First-principles data

Q: What does HSE06 give for Zn on C's site in 4H-SiC [P63mc] (on the 2b site with 4 Si neighbours at a mean 1.88 Å)?
A: The nearest-neighbour Zn–Si distance, charge state +1 is 2.21 Å, the displacement of Zn from the lattice site in charge state +1 is 0.01 Å, the nearest-neighbour Zn–Si distance, charge state 0 is 2.14 Å, the displacement of Zn from the lattice site in charge state 0 is 0.08 Å, the nearest-neighbour Zn–Si distance, charge state -1 is 2.12 Å and the displacement of Zn from the lattice site in charge state -1 is 0.06 Å.